G0W0 with spin-orbit coupling gives K8Bi3Ta5O24 [Pm-3m, #221] a computed band-gap energy of 2.6 eV.
HSE gives Na3Li3Lu4O9 [P21/m, #11] a computed band-gap energy of 4.6 eV.
r²SCAN+U predicts that Sr3WO6 [C2/c, #15] has a computed band-gap energy of 3.6 eV.
r²SCAN+rVV10 gives KVCl6 [C2/c] a computed band-gap energy of 1.0 eV.
HSE gives TlAgZn2As2Se6 [I222, #23] a computed band-gap energy of 1.9 eV.
r²SCANh predicts that SrBi2Nb8O8F32 [P2, #3] has a computed band-gap energy of 5.8 eV.
r²SCANh predicts that Sr2HfZrSe2S4 [P21/c, #14] has a computed band-gap energy of 1.9 eV.
DFT-LDA predicts that HgInPb3Bi [P-6, #174] has a computed band-gap energy of 0.0 eV.